DFT results

## β-Si3N4(0001) surface terminated with 6.0 Si-H and 6.0 NH groups per nm², reaction Si-H* + SiMe3(NMe2) → Si-SiMe3* + HNMe2 (SiMe3(NMe2) = (dimethylamino)trimethylsilane), 1.50 nm² cell
r2SCAN+rVV10 results
remark: this method missed its lab check on barriers
surface reaction barrier starting from the adsorbed state: 2.38 eV
transition-state energy relative to the separated reactants: 1.81 eV

## amorphous indium gallium zinc oxide (In:Ga:Zn = 1:4:1 in atomic ratio) with interstitial hydrogen, 174-atom sample no. 7
DD-PBE0 + transition-state theory with r2SCAN prefactors results
remark: a learned potential made the glass; the activation energy is too high, to judge by measurements
log10 D (cm²/s) at 100 °C, q = +1: -18.9
log10 D (cm²/s) at 200 °C, q = +1: -15.4
log10 D (cm²/s) at 300 °C, q = +1: -13.1
log10 D (cm²/s) at 400 °C, q = +1: -11.5

## inverse perovskite La3InN, r2SCAN structure
GGA-PBEsol results
remark: without dispersion, so weakly bound layers or chains may lie too far apart
G/A (ballistic) across (001): 0.333 ×10¹⁵ S/m²
G/A (ballistic) across (110): 0.356 ×10¹⁵ S/m²
G/A (ballistic) across (111): 0.368 ×10¹⁵ S/m²

## the gas-phase dissociative electron attachment e⁻ + C2H3F → CHF + CH2⁻, parent molecule: fluoroethylene
ωB97M-V//ωB97X-D3(BJ) results
remark: not checked against measurements
reaction threshold energy from thermochemistry at 0 K: 6.27 eV

## a 5-layer stack of WSe2 in AbA BcB CaC AcA BaB stacking, sites lettered from the bottom, anions in capitals
r2SCAN+rVV10 results
remark: not checked against measurements
vacuum-aligned CBM at fractional position 0.53 along Γ→K (top-side vacuum reference): -3.799 eV
fraction of the CBM probability density in layer 1 from the bottom: 16 %
fraction of the CBM probability density in layer 2 from the bottom: 29 %
fraction of the CBM probability density in layer 3 from the bottom: 28 %
fraction of the CBM probability density in layer 4 from the bottom: 19 %
fraction of the CBM probability density in layer 5 from the bottom: 7 %

## interstitial H near the interface of amorphous SiO2 on amorphous InGaZnO4 (model 2), 0.4 Å into the amorphous SiO2 from interface 2, bonded to 1 O at charge +1, bonded to 1 Zn at charge -1, Fermi level at the VBM of amorphous InGaZnO4, against H2 molecules
HISS results
remark: one site in one model; its depth differs with its charge; not checked against measurements
defect formation energy in charge state +1: -3.96 eV
defect formation energy in charge state -1: 3.96 eV

## TaN (tantalum mononitride) (P-6m2), WC-type structure, under a constant hydrostatic pressure of 8 GPa, in tension along [0001], other stresses relaxed, stress and strain counted from the hydrostatic state
r²SCAN results
remark: past the first instability in r2SCAN
true axial stress σ_t under 32.5% tensile strain: 131.7 GPa
true axial stress σ_t under 35% tensile strain: 130.3 GPa
true axial stress σ_t under 37.5% tensile strain: 127.1 GPa

## Ru(0001) (clean surface), reaction Ru(tmm)(CO)3 → Ru(tmm)(CO)2* + CO* (Ru(tmm)(CO)3 = tricarbonyl(trimethylenemethane)ruthenium) at a full inhibitor layer of acetic acid (bound by AcOH → C2H3O2* + ½ H2; 7.6 per nm²), less one molecule per cell,, 1.57 nm² cell, gas at 10 Pa
transition-state theory on rev-vdW-DF2//r2SCAN+rVV10 results
remark: not checked against measurements; from a constrained structure, not a true saddle; the final products' energy is unknown; the inhibitors move aside, over an unknown barrier; with estimated vibrations
log10 of the net rate per site in s⁻¹ at 150 °C, ignoring competing reactions: -34.6
log10 of the net rate per site in s⁻¹ at 250 °C, ignoring competing reactions: -28.2
log10 of the net rate per site in s⁻¹ at 350 °C, ignoring competing reactions: -23.9

## theta-aluminum oxide, hydrogen at an interstitial site (H_i), charge 0, spin 1/2, about Cs symmetry, nucleus: O with 3 Al at 1.76 to 1.83 Å, 2.46 Å from the atom with the most spin
DD-PBE0 on HSE06 geometries results
remark: this charge is never the stable one
¹⁷O A_iso: -32.9 MHz
¹⁷O anisotropic hfi parameter (A∥ − a)/2: -6.96 MHz
C_Q(¹⁷O): 3.61 MHz
spin density integrated over the atom's Voronoi cell: 0.040 electrons

## fluorinated m-HfO2(001) [7.6 bridging F nm⁻², 0.9 O nm⁻² → 2 F each], 1.05 nm² cell
r2SCAN+rVV10 results
remark: a rebuilt layer, which a real surface needn't reach; the starting surface has a lower form
valence band maximum of the slab relative to vacuum: -8.34 eV
E_CBM − E_vac of the slab: -3.58 eV

## Cu (copper) (Fm-3m), B-C interstitial pair, 108-site supercell, 1.56 Å apart, sharing 2 host neighbours, B beside 6 Cu, C beside 6 Cu
RPBE on rescaled r2SCAN geometries results
remark: not checked against measurements; the lone B has another site of nearly the same energy
binding energy E_b (positive values indicate an attractive interaction): 0.330 eV

## antipolar Pbca-Hf0.5Zr0.5O2 with 6.25% of the host cations replaced by titanium, clamped to the polar phase's (111) plane at -2% biaxial strain, in its own lowest orientation, one quasi-random Hf15Zr15Ti2O64 cell
HSE06 on r2SCAN+rVV10 geometries results
remark: not checked against measurements
calculated VBM–CBM gap (counting any defect levels): 4.77 eV